DFT results

- BaAs2P [C2/m], at 300 K: r2SCAN+rVV10 ω at 50% κ_ph accumulation (100 nm grains) 48 1/cm, ω at 90% κ_ph accumulation (100 nm grains) 100 1/cm
- MnAl2TeO8 [Cmmm], at 600 K: r2SCAN+U ω at 50% κ_ph accumulation (100 nm grains) 163 1/cm, ω at 90% κ_ph accumulation (100 nm grains) 425 1/cm
- zincochromite (ZnCr2O4), at 300 K: r2SCAN+U ω at 50% κ_ph accumulation (100 nm grains) 120 1/cm, ω at 90% κ_ph accumulation (100 nm grains) 276 1/cm
- MnSbSe4 [C2/m], at 300 K: r2SCAN+rVV10 ω at 50% κ_ph accumulation (100 nm grains) 62 1/cm, ω at 90% κ_ph accumulation (100 nm grains) 113 1/cm
- Co2(AsO4)Cl [P2_1/m], at 600 K: r2SCAN+U ω at 50% κ_ph accumulation (100 nm grains) 61 1/cm, ω at 90% κ_ph accumulation (100 nm grains) 188 1/cm
- Cs2LiScCl6 [R-3m], at 300 K: r2SCAN+rVV10 ω at 50% κ_ph accumulation (100 nm grains) 33 1/cm, ω at 90% κ_ph accumulation (100 nm grains) 91 1/cm
- GeNb2O6 [Cc], at 300 K: DFT (r2SCAN) ω at 50% κ_ph accumulation (100 nm grains) 69 1/cm, ω at 90% κ_ph accumulation (100 nm grains) 255 1/cm
- LaBi2O4I [P4/mmm], at 300 K: DFT (r2SCAN) ω at 50% κ_ph accumulation (100 nm grains) 70 1/cm, ω at 90% κ_ph accumulation (100 nm grains) 281 1/cm